Calculated properties

At the DFT-r2SCAN level, the (001) surface of Ir6NiGa5 in Immm (12.7 Å film) shows a net magnetic moment μ of 0.17 Bohr magnetons per atom.

According to DFT-r2SCAN, GaAl3BAs5(11-20) in R3m (3.9 Å thick film) has a surface energy per unit area of 0.54 J/m^2.

At the DFT-HSE06 level, a neutral Zr monovacancy (V_Zr) (site 2 of 2) in Zr2Ti2NbN5 in R3m (40-atom cell, chemical potentials of the pure elements) (remark: doubtful: it includes the strain energy of another functional's geometry) shows an energy of formation of 2.49 eV.

According to DFT-HSE06, a neutral Hg-on-Mg antisite (Hg_Mg) (site 2 of 2) in Mg2Cd4HgSe7 in R3m (42-atom cell, chemical potentials of the pure elements) (remark: doubtful: it includes the strain energy of another functional's geometry) has an energy of formation of 2.20 eV.

According to DFT-HSE06, a neutral O monovacancy (V_O) (4-fold site) in BaMnS2O8 in R-3 (cell size N_atoms = 36) has a calculated maximum bandgap in the neighbourhood of the Fermi energy of 5.868 eV, a calculated HOMO-LUMO gap of 5.868 eV, a net spin magnetic moment per cell of 15 μB and a maximum atom-resolved spin moment of 4.495 μB.

According to DFT-HSE06, Cs2CrF6(110) in Fm-3m (9.4 Å thick film) has a calculated band gap of 2.86 eV.

At the GW (G0W0@r²SCAN) level, GaAlPAs(11-20) in P3m1 (7.8 Å thick film) shows a calculated min. direct gap of 2.981 eV.

According to DSH, Ti on the vanadium site (Ti_V) in Ca2VO3 in C2/m (1 out of 8) has a calculated maximum bandgap in the neighbourhood of the Fermi energy of 2.701 eV, a calculated HOMO-LUMO gap of 2.701 eV, a net spin magnetic moment per cell of 1 μB and a maximum atom-resolved spin moment of 2.464 μB.

At the DFT-r2SCAN level, W on the Nb site (W_Nb) in Zr4NbAu3 in P4/mmm (1 out of 4) shows a ΔE_sub of 0.08 eV.

At the MACE-MPA-0 (machine-learned potential) level, a neutral Y monovacancy (V_Y) in YSc4AlN6 in P3m1 (48-atom cell, chemical potentials of the pure elements) shows an energy of formation of 6.28 eV.

According to DFT-r2SCAN, L12 Pt3Ag in Pm-3m has a mean density of states in a window of roughly ±0.4 eV centred on EF of 0.825 states/eV per atom.

At the DFT-PBEsol level, InGa3AlP5(010) in Cm (5.9 Å thick film) shows a calculated min. direct gap of 0.712 eV.